First-principles data

SG4 gives the (1 1 0) surface of Heusler ZrCu$_{2}$In (t$_{film}$ = 4.5 Å) a calculated VBM–CBM gap of 0.0 eV. r²SCAN gives Ga substituting for Cd in MgCdZnS3 (space group Cm) (16.7% Ga) a unit cell dimension a of 13.26 Å, a b-axis lattice constant of 3.962 Å, a lattice parameter c of 5.649 Å, an average nearest-neighbor distance at the 4-coordinate dopant site of 2.494 Å and a relative change in volume per atom of -0.149 %. HSE12 predicts that the point defect N$_{\mathrm{S}}$ (site 2 of 3) in a sheet of Sn$_{5}$S$_{6}$Se$_{4}$ (1/12 substitution) (remark: doubtful) has a VBM depth below vacuum of 6.8 eV. HSE06 gives In4AlN5 (space group I-4m2) a mean atomic volume of 14 A^3/atom.